Computed values

stannite ZnCu2SiTe4 (space group I-42m) was studied in HSE06, where its calculated Eg (direct) equals 1.16 eV. Experiment gives ZnCu2SiTe4 (I-42m) a band gap of 1.47 eV (stannite, 300 K, direct).